{"compound": "bare AlN(10-10) surface", "system": "surface Al atom (bonded to 3 N, and to Co of the adsorbate; level with the adsorbate-free surface's top heavy atom) beside intact adsorbed CoCp(CO)2, coverage 1.08 per nm²", "method": "HSE06 ΔSCF on r2SCAN+rVV10 geometries", "remark": "its lab check passed, but had no case like this; its calibration, in a metal, may not carry over", "Al 2p3/2 binding energy (referenced to the vacuum level of the adsorbate-free surface, calibrated to one measured line) [eV]": 77.77}
{"compound": "α-cristobalite SiO2(101) with 4.9 F per nm²", "system": "ligand transfer F* + AlF(CH3)2 → CH3* + AlF2(CH3), which hands CH3 to a top Si atom (originally bonded to 3 O and 1 F), 1.63 nm² cell", "method": "RPBE//r2SCAN+rVV10", "remark": "not checked against measurements", "ΔE_ads before reaction (negative if bound) [eV]": 0.04, "ΔE_r from isolated reactants to desorbed products [eV]": -0.56, "reaction energy to the adsorbed products, referenced to the separated reactants, excluding desorption [eV]": -0.57, "E_des of the gaseous product [eV]": 0.00}